Calculated properties

We ran r2SCAN+rVV10 on C16H16BLiO20 (space group I-4) and found that its ΔHf is -0.9 eV per atom.
We ran r2SCAN meta-GGA on monoclinic Na2LiPaS4 (space group P2/m) and found that its ΔHf is -1.7 eV per atom.
When trigonal Pd2PuO6 (space group P-31m) is calculated with r2SCAN meta-GGA, the ΔHf is -1.5 eV per atom.
When orthorhombic ordered Hf0.5Zr0.5Ni5 (space group Pmmm) is calculated with r2SCAN meta-GGA, the ΔHf is -0.3 eV per atom.
We ran r2SCAN meta-GGA on tetragonal Zr4WZn3 (space group P4/mmm) and found that its ΔHf is -0.2 eV per atom.
We ran r2SCAN+rVV10 on trigonal CsKPdCl6 (space group P312) and found that its ΔHf is -1.4 eV per atom.
We ran r2SCAN meta-GGA on cubic SrAu4In (space group F-43m) and found that its ΔHf is -0.4 eV per atom.
We ran r2SCAN meta-GGA on tetragonal Ca3Pd2Au (space group P4/mmm) and found that its ΔHf is -0.7 eV per atom.
We ran r2SCAN meta-GGA on RbBeF3 (space group P212121) and found that its ΔHf is -3.4 eV per atom.
When tetragonal Sc2Fe5CoB2 (space group P4/mbm) is calculated with r2SCAN meta-GGA, the ΔHf is -0.2 eV per atom.
We ran r2SCAN meta-GGA on monoclinic Y3Ni4In7 (space group C2/m) and found that its ΔHf is -0.4 eV per atom.
When orthorhombic NbRuPd2 (space group Pmma) is calculated with r2SCAN meta-GGA, the ΔHf is -0.3 eV per atom.
When tetragonal Ti2CoNiRh2Al2 (space group P-4m2) is calculated with r2SCAN meta-GGA, the ΔHf is -0.8 eV per atom.
We ran r2SCAN+rVV10 on tetragonal KBiSnCl6 (space group P42nm) and found that its ΔHf is -1.4 eV per atom.
We ran r2SCAN meta-GGA on orthorhombic Pd3Zn2Si (space group Cmmm) and found that its ΔHf is -0.5 eV per atom.
When tetragonal Mg5AgIn4 (space group P4/mmm) is calculated with r2SCAN meta-GGA, the ΔHf is -0.1 eV per atom.